DFT results

According to AM05, Hf₂NbC₃ (P3̄m1) has a density of electronic states g(E) within roughly 0.2 eV on either side of the Fermi level of 0.269 states/eV per atom.

At the r2SCAN+D3(BJ) level, alpha-Bi₂SeO₅ (+0.8% uniaxial strain parallel to [001]) shows a ΔE vs. the undeformed cell of 0.282 meV atom⁻¹ and a uniaxial stress (tension positive) of 0.714 GPa.